We ran a learned potential, quasi-harmonic to first order, on a structure that the potential relaxed and DFT didn't on the strontium iridium oxide SrIr2O4 (Pnma, orthorhombic) and found that its mean linear thermal expansion at 300 K by a learned potential is 5.9 10⁻⁶/K, its mean linear thermal expansion from 300 to 1000 K by a learned potential is 7.3 10⁻⁶/K, its mean Grüneisen parameter at 300 K by a learned potential is 1.32, its thermal pressure coefficient at 300 K by a learned potential is 3.55 MPa/K, its thermal expansion along a at 300 K by a learned potential is 10.7 10⁻⁶/K and its thermal expansion along b at 300 K by a learned potential is 2.9 10⁻⁶/K.
We ran a learned potential, quasi-harmonic to first order, on a structure that the potential relaxed and DFT didn't on the cesium strontium palladium fluoride Cs2SrPdF6 (Fm-3m, cubic) and found that its mean linear thermal expansion at 300 K by a learned potential is 12.4 10⁻⁶/K, its mean linear thermal expansion from 300 to 1000 K by a learned potential is 13.5 10⁻⁶/K, its mean Grüneisen parameter at 300 K by a learned potential is 1.08, its thermal pressure coefficient at 300 K by a learned potential is 2.20 MPa/K, its thermal expansion along a at 300 K by a learned potential is 12.4 10⁻⁶/K and its thermal expansion along b at 300 K by a learned potential is 12.4 10⁻⁶/K.
When La2CeZr2W3N12 (I4_1/acd, tetragonal) is calculated with a learned potential, quasi-harmonic to first order, on a structure that the potential relaxed and DFT didn't, the mean linear thermal expansion at 300 K by a learned potential is 6.2 10⁻⁶/K, the mean linear thermal expansion from 300 to 1000 K by a learned potential is 7.1 10⁻⁶/K, the mean Grüneisen parameter at 300 K by a learned potential is 1.42, the thermal pressure coefficient at 300 K by a learned potential is 3.11 MPa/K, the thermal expansion along a at 300 K by a learned potential is 6.4 10⁻⁶/K and the thermal expansion along b at 300 K by a learned potential is 6.4 10⁻⁶/K.
We ran a learned potential, quasi-harmonic to first order, on a structure that the potential relaxed and DFT didn't on CaBeSiO4 (I-4, tetragonal) and found that its mean linear thermal expansion at 300 K by a learned potential is 10.1 10⁻⁶/K, its mean Grüneisen parameter at 300 K by a learned potential is 1.27, its thermal pressure coefficient at 300 K by a learned potential is 2.88 MPa/K, its thermal expansion along a at 300 K by a learned potential is -0.2 10⁻⁶/K, its thermal expansion along b at 300 K by a learned potential is -0.2 10⁻⁶/K and its thermal expansion along c at 300 K by a learned potential is 30.7 10⁻⁶/K.